Calculated properties

formula & symmetry & case & theory & result \\
\hline
Pt₂Al₃ & P3̄m1 & Al-site Nb (6-fold site), 1 out of 18 & PBEsol & substitution energy 2.5 eV \\
CsRbOsO₄ & I4̄ & - & HSEsol+SOC & calculated smallest direct gap 2.705 eV \\